Crystal; Symmetry; Case; Method; Remark; Result
substitutional P on the Si sublattice with added H, near the interface of HfO₂/SiO₂ on Si₀.₇₅Ge₀.₂₅(001) with the in-plane lattice constant of Si; -; 7.3 Å into Si₀.₇₅Ge₀.₂₅ from interface 1 (top (001) face of Si₀.₇₅Ge₀.₂₅, in contact with SiO₂); TASK; "one site in one model; one charge is only metastable; the passivant doesn't stay bonded at the defect; its depth differs with its charge; the same calculation in HSE06 missed its lab check"; "energy of the +2/0 transition level relative to the valence-band edge of Si₀.₇₅Ge₀.₂₅ -0.08 eV; energy of the +1/0 transition level relative to the valence-band edge of Si₀.₇₅Ge₀.₂₅ -0.19 eV"
cubic yttrium sesquioxide; Ia3̄; Ca–F complex (Ca_Y–F_O), charge -1, spin 1/2, on the Y site with 6 O at a mean 2.28 Å, about C1 symmetry, nucleus: O with 4 Y at 2.21 to 2.30 Å, 4.55 Å from the atom with the most spin; hybrid DFT (HSE06); -; "principal component of A(¹⁷O) with the smallest absolute value -12.1 MHz; oxygen-17 hyperfine interaction tensor eigenvalue with the middle absolute value -12.4 MHz; principal component of A(¹⁷O) with the largest absolute value -22.8 MHz; core correction A1c to the ¹⁷O Fermi-contact hyperfine coupling 2.24 MHz"
O₃ on rutile GeO₂(110) with a fluorinated surface of 5.6 terminal and 5.6 bridging F per nm²; -; 0.93 intact molecules per nm²; r2SCAN+rVV10; "not checked against measurements; depends on the slab's thickness"; Ead (negative values indicate attraction to the surface) -0.28 eV
loss of a (CH₃)₃CN ligand from adsorbed Mo((CH₃)₃CN)2Cl₂ to give adsorbed Mo((CH₃)₃CN)Cl₂ and adsorbed (CH₃)₃CN on Mo(110) carrying 6.8 Cl per nm²; -; slab cell with a surface area of 1.75 nm²; r2SCAN+rVV10//rev-vdW-DF2; "the same calculation in rev-vdW-DF2 missed its lab check on clean surfaces' barriers; a ligand has nearly left the adsorbed molecule"; reaction barrier measured from the adsorbed reactant 0.75 eV
ferroelectric lithium metaniobate; R3c; substitutional Rh impurity at the Nb site; r2SCAN with HSE06 band edges; "less sure for a partly filled d or f shell; the host's gap is unsure"; "(2+/+) defect level above the top of the valence band 0.92 eV; (2+/+) defect level below the bottom of the conduction band 4.11 eV; (+/0) defect level above the top of the valence band 1.96 eV; (+/0) defect level below the bottom of the conduction band 3.07 eV; (0/−) defect level above the top of the valence band 2.26 eV; (0/−) defect level below the bottom of the conduction band 2.77 eV"
cleavage of the Si-H bond of SiH₂(CH₃)-H (a cluster model of hydrogen-rich SiC or SiCO) by HF₂⁻ in aqueous solution; -; plus 3 explicit H2O, etchant conc. 1 M, proceeding associatively; LC-ωPBE-D3(BJ)/SMD//B3LYP-D4; this method missed its lab check; "G_rel of the reactant complex (RC) at 25 °C, with the infinitely separated reactants set to zero 28.7 kJ/mol; ΔG of TS1 for Si-F bond formation at 25 °C with respect to the separate reactants 84.1 kJ/mol; Gibbs free energy change for forming the intermediate adduct from the separated reactants at 25 °C 80.3 kJ/mol; free energy of the product complex with respect to the isolated reactants at 25 °C -45.4 kJ/mol"
SiHI₃* dissociation to SiHI₂* and I* on C54-phase TiSi₂(131) with mixed Si/Ti termination (indexed with a < b < c); -; -; RPBE//rev-vdW-DF2; not checked against measurements; reaction energy with each species adsorbed separately -1.20 eV
beta-carborundum; -; substitutional Re impurity at the C site, q = +1, 2 unpaired spins, Re relaxed off-site; DFT (r2SCAN); -; distance of the rhenium atom from its nominal lattice position 0.96 Å
NbN; Fm-3m; under a constant hydrostatic pressure of 4 GPa, in tension along [111], other stresses relaxed, stress and strain counted from the hydrostatic state; DFT (r2SCAN); in r2SCAN the structure is unstable, or nearly so, even before it's strained; "enthalpy per atom at 30% tensile strain relative to zero strain 553.4 meV atom⁻¹; enthalpy per atom at 32.5% tensile strain relative to zero strain 661.4 meV atom⁻¹; enthalpy per atom at 35% tensile strain relative to zero strain 778.0 meV atom⁻¹; enthalpy per atom at 37.5% tensile strain relative to zero strain 902.5 meV atom⁻¹; enthalpy per atom at 40% tensile strain relative to zero strain 1033.8 meV atom⁻¹; enthalpy per atom at 42.5% tensile strain relative to zero strain 1170.6 meV atom⁻¹"
Zr(C2H5)CpCl2 adsorbed on Al-terminated D023-ZrAl3(110); -; -; optB88-vdW//rev-vdW-DF2; "the same calculation in rev-vdW-DF2 missed its lab check; a bond is so stretched that an adsorbate may be little more than its pieces"; formation energy relative to Zr(s), CH₄(g), HCl(g) and H₂(g) 1.31 eV
amorphous Ga-Zn-O with Ga:Zn = 2:1; -; "Zn atom (bonded to 4 O; 3.93 Å from the defect) at an O vacancy holding one H (charge +1; as H on metal; the missing O was bonded to 3 Ga; nearest metals Ga at 1.6 Å, Ga at 2.7 Å, Ga at 3.2 Å, Ga at 3.4 Å and Zn at 3.4 Å)"; LAK on r2SCAN geometries; "such values missed their lab check; a learned potential made the glass"; nuclear quadrupole coupling constant C_Q of ⁶⁷Zn 19.2 MHz
Si-O bond breaking by F⁻(aq) in SiO₂ modeled as a SiF₃-OSiH₃ cluster; -; plus 4 explicit H2O, etchant conc. 1 M, proceeding associatively; ωB97M-V/SMD//B3LYP-D4; "this method missed its lab check; no saddle was found, so a constrained structure stands in for it"; ΔE‡_el (separated reactants → TS1, Si-F bond formation) -32.3 kJ/mol
a layer of atomic H on the Si-terminated Mo3Si(110) surface; -; 10.3 H atoms/nm²; rev-vdW-DF2; this method missed its lab check on pure metals; average H binding energy per atom relative to gas-phase ½ H₂, negative when exothermic -0.15 eV
amorphous In-Zn-O with In:Zn = 5:1; -; "O atom (bonded to 2 In and 2 Zn; 3.59 Å from the defect) at an O vacancy (charge +2; the missing O was bonded to 3 In and 1 Zn; nearest metals In at 2.2 Å, In at 2.3 Å, Zn at 2.7 Å, In at 2.7 Å and In at 3.4 Å)"; LAK on r2SCAN geometries; "such values missed their lab check; a learned potential made the glass"; C_Q(¹⁷O) 1.15 MHz
Ca-substituted Ruddlesden-Popper Sr₄Ti₃O₁₀ (2 Ca on Sr sites per 2 f.u.); -; lowest arrangement found, stress-free, space group Pc; r2SCAN+rVV10; "not checked against measurements; the Ruddlesden-Popper cell can't hold tilts that may lower it"; "VBM O fraction 0.98; Ti contribution to the conduction band minimum 0.95"
clean Si(100) with a buckled-dimer p(2×2) reconstruction; -; reaction ZrCp(NMe2)3 → Zr(C5H5)(NMe2)2* + NMe2* (dissociative adsorption), A_cell = 1.18 nm²; r2SCAN+rVV10; crowded by its periodic images; "change in outward dipole moment per cell from the initial surface to the transition state 1.06 e Å; Hirshfeld partial charge of the reacting Zr at the TS 0.88 e; Hirshfeld partial charge of the reacting N at the TS -0.17 e"
Ir(211) precovered with 5.5 H/nm² and bearing adsorbed Ir(C₂H₄)₂(acac); -; 1.82 nm² cell, acac: acetylacetonate; rev-vdW-DF2; -; maximum C–O bond distance in the adsorbate 1.40 Å
the reaction SiH2I2* → SiHI2* + H* on Si-terminated TaSi2(10-12) precovered with 17.7 Ta per nm²; -; 1.53 nm² cell; rev-vdW-DF2; "this method missed its lab check on clean surfaces' barriers; the layer has a lower arrangement that the search missed; the surface itself rearranges; only an estimate, as no saddle converged; a reactant or product has no intact minimum"; transition-state level on the energy profile, with the gas-phase reactant as zero -0.83 eV
reaction Al(CH3CH(CH2)CH3)2(Cp)* → Al(CH3CH(CH2)CH3)(Cp)* + CH3CH(CH2)CH3* on Al/Cu-terminated η2-CuAl(001) (axes b < c < a); -; -; harmonic transition-state theory on RPBE//rev-vdW-DF2; -; "log10 of the site-normalized backward rate constant in s⁻¹ at unit coverages, 300 °C 5.6; log10 of the reaction probability per incident gas molecule at 300 °C -11.5"
β-Si₃N₄ (0001) surface without adsorbates; -; "Si atom (in Cl3Si; bonded to 3 Cl, and to Si of the surface) of the adsorbed product of the step SiCl3* → SiCl2* + Cl* (earlier: Si2Cl6 dissociates at its bond to SiCl3; SiCl3 = trichlorosilyl), coverage = 0.67/nm2"; PBEsol ΔSCF on r2SCAN+rVV10 geometries; "not checked against measurements; the surface is metastable, as it has a lower form; the product may have lower forms"; ΔEB(Si 2p3/2) relative to Si coordinated by 3 Cl and one Si in Si₂Cl₆ gas -1.57 eV
ordered Hf₀.₅Zr₀.₅O₂; Pc; Ga–vacancy complex (Ga_Hf–V_O), polar orthorhombic phase, Hf and Zr in alternate (001) planes, charge 0, spin 1/2, on the O site with 2 Hf and 1 Zr at a mean 2.11 Å, about C1 symmetry, nucleus: Zr with 6 O at 2.01 to 2.19 Å, 3.98 Å from the atom with the most spin; r2SCAN on HSE06 geometries; this charge is never the stable one; "⁹¹Zr nuclear quadrupole coupling constant (NQCC) -73.4 MHz; local spin population from Voronoi analysis 0.067 electrons"
reaction 2 Ni(CH2CHCH2)Cp(g) + 2 SiHCl3(g) → Ni2Si(s) + 2 CpH(g) + SiCl2(g) + 3 C2H2(g) + 4 HCl(g); -; -; r2SCAN+rVV10//rev-vdW-DF2; this method missed its lab check, putting depositions too far uphill; "E_elec(products) − E_elec(reactants) 9.81 eV; free energy of reaction, ΔGr, at 200 °C and a partial pressure of 1 bar for each gas 4.95 eV; free energy of reaction, ΔGr, at 300 °C and a partial pressure of 1 bar for each gas 4.05 eV; free energy of reaction, ΔGr, at 400 °C and a partial pressure of 1 bar for each gas 3.16 eV"
tetragonal strontium titanium trioxide; I4/mcm; substitutional Hg impurity at the Ti site, charge -1, spin 1/2, about C1 symmetry, nucleus: O with 1 Ti at 1.78 Å, 1 Hg at 2.24 Å and 3 Sr at 2.47 to 2.99 Å, 2.24 Å from the atom with the most spin; PBEsol on HSE06 geometries; "this charge is never the stable one; some of the distortion may be the host's own"; "isotropic part of the ¹⁷O hyperfine tensor 4.56 MHz; uniaxial hyperfine constant b of the oxygen-17 nucleus (A∥ = a + 2b) 0.17 MHz; ¹⁷O nuclear quadrupole coupling e²Qq/h -1.48 MHz; local spin population from Voronoi analysis -0.004 electrons"
cobalt disilicide (CoSi₂); Fm3̄m; vacancy-mediated migration of Ir, Ir_Si + V_Si start, lowest-energy pair with Ir on the Co site, rich limits from the elemental phases or spontaneous vacancy formation, competing phases ignored; PBEsol on r2SCAN geometries; "the same calculation in r2SCAN missed its lab check; an upper bound; a lower path may be missing; diffusion in real samples may be far faster"; "Co-rich activation energy for diffusion via equilibrium vacancies 3.37 eV; Si-rich activation energy for diffusion via equilibrium vacancies 4.24 eV"
O diffusion along the coincidence interface between W (110) and the N-terminated (111) face of TiN; -; near-coincidence 14:13 cell, rotated through 0.8°, TiN layer under 0.8% and -2.2% in-plane strain; RPBE; "the same calculation in r2SCAN missed its lab check; an idealized interface"; "[1̄11] diffusion activation energy, migration plus any defect formation 1.83 eV; [11̄2] diffusion activation energy, migration plus any defect formation 1.83 eV; change in diffusion activation energy from bulk to boundary (direction of lowest activation energy) 1.62 eV; Qgb,min − Q_bulk + E_seg -0.92 eV"
crystalline InAs (F-43m) containing 6.25 Cl_As impurities per hundred As sites (1.1×10²¹ cm⁻³); -; periodic array of neutral dopants, at the undoped r2SCAN+rVV10 lattice, site symmetry mm2, no spin-orbit coupling; DFT (r2SCAN); "not checked against measurements; the host is distorted throughout the cell; the conduction band edge is ill-defined"; "change in energy on doping of the lowest level arising from the conduction band edge splitting -1.943 eV; spectral weight of the lowest sublevel of the split CBM 7 %; ΔE of the second-lowest split CBM level (doped minus undoped) -0.749 eV; spectral weight carried by the second-lowest level arising from the conduction-band-edge splitting 23 %; dopant-induced energy shift of the third-lowest level arising from conduction-band-edge splitting -0.118 eV; spectral weight of the third-lowest split conduction-band-edge level 8 %"
aqueous-phase oxidation of Si(SiH₃)(OH)₂-SiH₃ (a model cluster for silicon) by HO₂⁻ at the Si-Si bond; -; multistep oxidation in 1 M etchant with 6 extra explicit solvent waters; r2SCAN-D4/SMD//B3LYP-D4; this method missed its lab check; "G_rel of the reactant complex (RC) at 25 °C, with the infinitely separated reactants set to zero -21.6 kJ/mol; ΔG of TS1 for Si-O bond formation at 25 °C with respect to the separate reactants 14.8 kJ/mol; Gibbs free energy change for forming the intermediate adduct from the separated reactants at 25 °C -7.9 kJ/mol; G(TS2) − G(separated reactants) for Si–O bond making, Si–Si and O–O bond breaking and H transfer at 25 °C -18.1 kJ/mol; free energy of the product complex with respect to the isolated reactants at 25 °C -549.8 kJ/mol"
reaction Al(CH3)* → Al* + CH3* on Al/Cu-terminated θ-CuAl2(101); -; -; RPBE//rev-vdW-DF2; -; reaction barrier measured from the adsorbed reactant 0.94 eV
ordered Mg₀.₂₅Zn₀.₇₅Se; P4̄3m; interstitial C atom, ordered alloy, under the most favorable growth conditions for the defect, Δμ_C = 0 eV relative to the elemental phase; r2SCAN with HSE06 band edges; "a lower state may be missing; not checked against measurements"; defect formation energy with EF halfway between the VBM and CBM 5.32 eV
InGaZnO4; P2/m; N on O's site next to N on O's site, Ga and Zn ordered in rows, charge +2, spin 1, on the O site with 2 Ga and 2 Zn at a mean 1.99 Å and the O site with 3 In and 1 Zn at a mean 2.12 Å, about C1 symmetry, nucleus: Ga with 4 O at 1.87 to 2.13 Å and 1 N at 2.00 Å, 2.81 Å from the atom with the most spin; PBEsol on HSE06 geometries; "the ground state is unsure; the isotropic part lacks core polarization"; "Fermi contact term for ⁶⁹Ga 247 MHz; b(⁶⁹Ga) (axial hf term, A∥ = a + 2b) 12.2 MHz"
rearranged form of amorphous HfO2 with F, then modified (O replaced by 2 F: 3.3 per nm²); -; recoil ejection of HfF from the surface, kick along the outward normal to the group HfF as a whole, which has 6 Hf-F bonds to the surface and whose Hf lies 1.82 Å below the highest atom, 1.19 nm² cell at 0 K; r2SCAN molecular dynamics; "not checked against measurements; a learned potential made the glass"; "outward E_kin of HfF₄ after escape (estimate for 16.89 eV recoil) 5.12 eV; outward E_kin of HfF₄ after escape (estimate for 17.57 eV recoil) 6.04 eV; outward E_kin of HfF₄ after escape (estimate for 19.02 eV recoil) 7.55 eV; outward E_kin of HfF₄ after escape (estimate for 31.7 eV recoil) 17.76 eV"
monoclinic zirconium(IV) oxide; P2₁/c; O interstitial, overall spin moment 1 μB when the defect charge is +1, 0 μB when it is 0; hybrid DFT (HSE06); "one charge is never the lowest (negative U); one vibration describes it poorly; such values missed their lab check"; "effective mode energy in charge state +1, one-dimensional +1/0 configuration coordinate 26 meV; dimensionless Huang–Rhys coupling constant S for the defect relaxing in charge state 0 from its charge +1 geometry 49; effective mode energy in charge state 0, one-dimensional +1/0 configuration coordinate 32 meV; emission linewidth at 0 K for electron capture by the +1 charge state 0.42 eV"